Simulation summary

Compound, System, Functional, Remark, Result
Ga₂O₃ in the amorphous state, "Ga atom (bonded to 4 O; 3.79 Å from the defect) at an O vacancy (charge +2; the missing O was bonded to 2 Ga; nearest metals Ga at 2.4 Å, Ga at 2.7 Å, Ga at 3.0 Å, Ga at 3.3 Å and Ga at 3.5 Å)", HSE06 on r2SCAN geometries, such values missed their lab check; a learned potential made the glass, quadrupole coupling C_Q of ⁷¹Ga 20.4 MHz
a-InGaZnO (In:Ga:Zn = 2:3:1), "Ga atom (bonded to 5 O; 2.63 Å from the defect) at an O vacancy (charge +2; the missing O was bonded to 1 In and 2 Ga; nearest metals In at 2.1 Å, Ga at 2.3 Å, Ga at 2.5 Å, Ga at 2.6 Å and Ga at 3.5 Å)", HSE06 on r2SCAN geometries, "such values missed their lab check; a learned potential made the glass; the sign means little, as η is near 1", quadrupole coupling C_Q of ⁷¹Ga -6.2 MHz
amorphous In-Ga-Zn oxide (In:Ga:Zn = 1:3:2), "Ga atom (with a share of the trapped electrons; neighbours O at 1.83, 1.86 and 1.92 Å; nearest metal Ga at 2.40 Å; 1.61 Å from the defect) at an O vacancy holding one H (charge -1; as H on metal; the missing O was bonded to 3 Ga; nearest metals Ga at 1.6 Å, Ga at 1.8 Å, Ga at 2.1 Å, Ga at 3.4 Å and Ga at 3.6 Å)", r2SCAN meta-GGA, "such values missed their lab check; a learned potential made the glass; metals trap two of the electrons, and in HSE06 such forms are almost never as stable as charge +1", quadrupole coupling C_Q of ⁷¹Ga -24.3 MHz; field-gradient asymmetry η 0.61
amorphous In-Ga-Zn oxide (In:Ga:Zn = 2:1:2), "Ga atom (bonded to 5 O at 1.84 to 2.28 Å), defect-free, quenched sample 4", HSE06 on r2SCAN geometries, such values missed their lab check; a learned potential made the glass, quadrupole coupling C_Q of ⁷¹Ga -23.0 MHz
amorphous In-Ga-Zn oxide (In:Ga:Zn = 2:1:1), "Ga atom (bonded to 4 O at 1.82 to 1.86 Å), defect-free, quenched sample 5", HSE06 on r2SCAN geometries, such values missed their lab check; a learned potential made the glass, quadrupole coupling C_Q of ⁷¹Ga 19.5 MHz
amorphous InGaO_x (In/Ga = 1/2), "Ga atom (bonded to 5 O; 3.18 Å from the defect) at an O vacancy holding two H (charge 0; as two H on metals; the missing O was bonded to 1 In and 2 Ga; nearest metals Ga at 1.9 Å, In at 2.4 Å, In at 3.1 Å, Ga at 3.3 Å and Ga at 3.4 Å)", LAK on r2SCAN geometries, such values missed their lab check; a learned potential made the glass; includes a lasting rearrangement of the glass, quadrupole coupling C_Q of ⁷¹Ga -19.0 MHz
non-crystalline InGaZnO₄ formed by cooling at 270 kelvin per picosecond, "Ga atom (bonded to 3 O and 1 H; to 4 O without the defect; 1.73 Å from the defect) at an O vacancy holding one H (charge -1; as H on metal; the missing O was bonded to 1 In and 2 Ga; nearest metals Ga at 1.7 Å, Ga at 1.8 Å, In at 2.5 Å, Ga at 3.4 Å and Zn at 3.4 Å)", HSE06 on r2SCAN geometries, "such values missed their lab check; a learned potential made the glass; metals trap two of the electrons, and in HSE06 such forms are almost never as stable as charge +1; includes a lasting rearrangement of the glass", quadrupole coupling C_Q of ⁷¹Ga 30.4 MHz
amorphous Ga-Zn oxide (Ga:Zn = 1:5), "Ga atom (bonded to 4 O; 3.09 Å from the defect) at an O vacancy (charge +2; the missing O was bonded to 1 Ga and 2 Zn; nearest metals Zn at 2.3 Å, Zn at 2.6 Å, Zn at 2.7 Å, Zn at 2.7 Å and Ga at 3.1 Å)", HSE06 on r2SCAN geometries, such values missed their lab check; a learned potential made the glass; includes a lasting rearrangement of the glass, quadrupole coupling C_Q of ⁷¹Ga 27.0 MHz
amorphous In-Ga-Zn oxide (In:Ga:Zn = 2:2:1), "Ga atom (bonded to 4 O at 1.84 to 1.87 Å) (the higher in coupling of 2 such), defect-free, quenched sample 8", r2SCAN with semicore states, "such values missed their lab check; a learned potential made the glass; the sign means little, as η is near 1", quadrupole coupling C_Q of ⁷¹Ga 13.6 MHz
a-InGaZnO (In:Ga:Zn = 1:1:2), "Ga atom (bonded to 4 O; 3.76 Å from the defect) at an O vacancy (charge 0; the missing O was bonded to 1 In, 1 Ga and 2 Zn; nearest metals In at 1.5 Å, Zn at 2.2 Å, Zn at 2.3 Å, Ga at 2.7 Å and Zn at 3.5 Å)", HSE06 on r2SCAN geometries, such values missed their lab check; a learned potential made the glass, quadrupole coupling C_Q of ⁷¹Ga -7.7 MHz
amorphous In-Ga-Zn oxide (In:Ga:Zn = 1:2:1), "Ga atom (bonded to 4 O; 2.65 Å from the defect) at interstitial H (charge +1; as a hydroxyl; nearest metals Ga at 2.4 Å, Ga at 2.4 Å, Zn at 2.4 Å, Ga at 2.7 Å and Zn at 2.8 Å)", HSE06 on r2SCAN geometries, such values missed their lab check; a learned potential made the glass, quadrupole coupling C_Q of ⁷¹Ga 16.8 MHz
amorphous Ga-Zn oxide (Ga:Zn = 2:1), "Ga atom (bonded to 4 O; 3.35 Å from the defect) at an O vacancy (charge 0; the missing O was bonded to 3 Ga; nearest metals Ga at 1.4 Å, Ga at 1.6 Å, Ga at 2.3 Å, Ga at 3.4 Å and Zn at 3.4 Å)", r2SCAN meta-GGA, such values missed their lab check; a learned potential made the glass, quadrupole coupling C_Q of ⁷¹Ga 18.0 MHz; field-gradient asymmetry η 0.89
amorphous In-Ga-Zn oxide (In:Ga:Zn = 1:1:4), "Ga atom (bonded to 4 O; 3.41 Å from the defect) at an O vacancy (charge 0; the missing O was bonded to 1 In and 3 Zn; nearest metals Zn at 1.5 Å, Zn at 1.7 Å, Zn at 1.8 Å, In at 2.3 Å and Zn at 3.3 Å)", LAK on r2SCAN geometries, such values missed their lab check; a learned potential made the glass, quadrupole coupling C_Q of ⁷¹Ga -13.9 MHz
amorphous InGaO_x (In/Ga = 3/1), "Ga atom (bonded to 4 O; 3.99 Å from the defect) at an O vacancy holding one H (charge +1; as H on metal; the missing O was bonded to 3 In and 1 Ga; nearest metals Ga at 1.7 Å, In at 2.2 Å, In at 2.5 Å, Ga at 3.3 Å and In at 3.4 Å)", r2SCAN meta-GGA, such values missed their lab check; a learned potential made the glass, quadrupole coupling C_Q of ⁷¹Ga 26.1 MHz; field-gradient asymmetry η 0.59
amorphous InGaO_x (In/Ga = 1/1), "Ga atom (bonded to 4 O; 3.11 Å from the defect) at an O vacancy holding one H (charge +1; as H on metal; the missing O was bonded to 2 In and 1 Ga; nearest metals Ga at 1.7 Å, In at 2.1 Å, In at 2.8 Å, Ga at 3.1 Å and Ga at 3.2 Å)", HSE06 on r2SCAN geometries, such values missed their lab check; a learned potential made the glass, quadrupole coupling C_Q of ⁷¹Ga 12.8 MHz
amorphous In-Ga-Zn oxide (In:Ga:Zn = 3:2:1), "Ga atom (bonded to 4 O; 3.93 Å from the defect) (the higher in coupling of 2 such) at an O vacancy holding one H (charge +1; as H on metal; the missing O was bonded to 3 In and 1 Ga; nearest metals Ga at 2.1 Å, In at 2.2 Å, In at 2.3 Å, In at 2.6 Å and Zn at 3.6 Å)", HSE06 on r2SCAN geometries, such values missed their lab check; a learned potential made the glass, quadrupole coupling C_Q of ⁷¹Ga 29.5 MHz
a-InGaZnO (In:Ga:Zn = 1:3:6), "Ga atom (bonded to 4 O; 3.08 Å from the defect) at an O vacancy (charge +2; the missing O was bonded to 1 Ga and 3 Zn; nearest metals Zn at 2.0 Å, Zn at 2.5 Å, Zn at 2.7 Å, Ga at 2.8 Å and Ga at 3.1 Å)", r2SCAN meta-GGA, such values missed their lab check; a learned potential made the glass; includes a lasting rearrangement of the glass, quadrupole coupling C_Q of ⁷¹Ga 25.2 MHz; field-gradient asymmetry η 0.27
a-InGaZnO (In:Ga:Zn = 5:1:6), "Ga atom (bonded to 4 O; 3.99 Å from the defect) at an O vacancy (charge 0; the missing O was bonded to 2 In and 1 Ga; nearest metals Ga at 1.5 Å, In at 1.8 Å, Zn at 3.2 Å, In at 3.3 Å and Zn at 3.4 Å)", HSE06 on r2SCAN geometries, "such values missed their lab check; a learned potential made the glass; includes a lasting rearrangement of the glass; the sign means little, as η is near 1", quadrupole coupling C_Q of ⁷¹Ga -13.0 MHz
a-InGaZnO (In:Ga:Zn = 3:1:1), "Ga atom (bonded to 5 O; 2.85 Å from the defect) at interstitial H (charge +1; as a hydroxyl; nearest metals In at 2.6 Å, In at 2.7 Å, In at 2.8 Å, Ga at 2.8 Å and In at 3.0 Å)", HSE06 on r2SCAN geometries, such values missed their lab check; a learned potential made the glass, quadrupole coupling C_Q of ⁷¹Ga 15.7 MHz